Simulation summary

1. Sr₂Ca₄La (#156), (112̄0) surface plane, 9.7 Å film: r²SCAN+SOC E_vac − EF 2.7 eV
2. Hf5Se4 (I4/m), Br substituting for Se, 1 in 12: DFT (PBEsol) substitution energy E_sub 1.2 eV
3. Ti₂NbPd (#123), v_Nb (q = 0) defect, 32-atom cell: r²SCAN+SOC N(E) within ~0.4 eV of EF 1.040 states/eV per atom
4. Zr₃Nb₂CN₄ (#8), W_Nb defect (next to 3 C and 3 N), 1 in 6: HSE12s N(E) within ~0.4 eV of EF 0.271 states/eV per atom
5. Ta₂SnO₆ (#12), (110) surface plane, 14.1 Å film: DFT-LDA (remark: doubtful: it includes the strain energy of another functional's geometry) surface energy γ 0.7 J/m2
6. Y2Te3 (Fddd), (100) surface, 8.6 Å film: AM05 (remark: doubtful: it includes the strain energy of another functional's geometry) surface energy γ 0.7 J/m2
7. Sc₅Cu₅O₁₃ (#1): HSE06 hybrid DFT calculated E_gap (HOMO-LUMO) 0.505 eV, largest local spin magnetic moment μ_spin 0.690 μB
8. HfNbMn₂ (#123), (110) surface plane, 4.3 Å film: DFT (PBEsol) calculated band gap Eg 0.0 eV
9. RbLi₂BiCl₆ (#148): BLYP+D3(BJ) calculated band gap Eg 3.8 eV
10. Mg₂SnO₄ (magnesium orthostannate) (#36): r2SCAN meta-GGA calculated band gap Eg 3.3 eV
11. Co3Ni2Ag3 (Cmmm): r2SCAN meta-GGA E_f 0.3 eV atom⁻¹
12. SrTa₂O₆ (strontium metatantalate) (#162), (101̄1) surface plane, 10.4 Å film: DFT (PBEsol) surface energy γ 0.7 J/m2
13. Y₂TiNbGe₂ (#115), v_Y (q = 0) defect, 24-atom cell, from the pure elements: DFT-LDA (remark: doubtful: it includes the strain energy of another functional's geometry) E_form 3.8 eV
14. Pd₃AuSb₈ (#148): r2SCAN meta-GGA calculated band gap Eg 0.0 eV
15. TiSnS₄ (#14), (001) surface plane, 6.1 Å film: DFT-LDA (remark: doubtful: the cells may differ in a second way, such as a distortion that only some of them made, so their differences needn't come from the stated change) conduction band minimum below the vacuum level 4.6 eV
16. CaF2-type nickel disilicide, Mo_Ni defect, 1 in 16: DFT (PBEsol) substitution energy E_sub 1.3 eV